At the r²SCAN level, WSi$_{2}$ (C11b), (112)[1$\bar{1}$0] symmetric tilt GB, P on Si site (most stable site, one solute atom per 0.82 nm²) shows a minimum P-Si distance from the solute of 2.28 angstrom, a minimum P-W distance from the solute of 2.42 angstrom, an atoms-in-molecules (AIM) charge of the P solute atom of -1.08 e and a site volume of the P solute from Voronoi tessellation of 15.9 Å3.
At the r²SCAN level, H at the Σ13 symmetric tilt grain boundary of bcc Mo with boundary plane (510) and tilt axis [001] (most stable interstitial site, one solute atom per 0.76 nm²) (remark: this method missed its lab check) shows a segregation energy with respect to the interstitial solute in bulk Mo (negative if bound) of -1.00 eV.
According to HSE06 on r²SCAN+rVV10 geometries, a substrate-free Hf$_{0.5}$Zr$_{0.5}$O$_{2}$ film with a thickness of 6 cation layers, cut parallel to the (010) plane of the polar Pca21 crystal (polar axis c, Hf and Zr in alternate planes, 2×1 cell, bare) (remark: not checked against measurements; the k-mesh can miss a band edge) has an E$_{vac}$ − E$_{CBM}$(bulk) averaged over both faces of 3.47 eV.
According to DD-PBE0 on HSE06 geometries, a H interstitial neighboring a Si vacancy defect in 3C-SiC in #216 (3C polytype, charge -1, spin 1, about C3v symmetry) (remark: such values missed their lab check; not corrected for spin contamination) has an axial ZFS D$_{SS}$ from the spin-spin interaction alone of 1823 MHz and a spin-spin ZFS parameter abs(E$_{SS}$) of 0.00 MHz.
According to ωB97M-V//PBE0-D3(BJ), the gas-phase reaction BH2(NHMe) → BH3 + HN=CH2 (remark: not checked against measurements) has a ΔH(298 K) of reaction of 268.5 kJ mol⁻¹, a reaction Gibbs free energy at 298 K and 1 bar of 225 kJ mol⁻¹, a reaction Gibbs free energy at 500 K and 1 bar of 194 kJ mol⁻¹ and a reaction Gibbs free energy at 700 K and 1 bar of 165 kJ mol⁻¹.
At the rev-vdW-DF2 level, Cl_P in free-standing monolayer phosphorene shows a stable defect charge q (E$_{F}$ = midgap) of 0.00 e.
According to HSE06, wurtzite-type AlN with neodymium substituted on 25% of the cation sites (stress-free, one quasi-random Al36Nd12N48 cell) has a κ$_{⊥}$ (static, perpendicular to c, fixed strain) of 11.16 and a κ$_{33}$ (static, fixed strain) of 13.37.
At the PBEsol level, wurtzite-type ZnO with beryllium substituted on 50% of the cation sites (stress-free, one quasi-random Zn24Be24O48 cell) (remark: not checked against measurements) shows an a-axis length of 2.963 angstrom and a c-axis lattice parameter of 4.791 angstrom.